According to TASK, an N vacancy near the SiO2/GaN interface, polar faces of GaN (in GaN, 5.9 Å from interface 2 (GaN (000-1), N face, against SiO2), 4 Ga neighbours) (remark: one site in one model; shallow levels aren't counted) has a stable charge with the Fermi level at the VBM of GaN of 3 e and a stable charge with the Fermi level at the CBM of GaN of -1 e.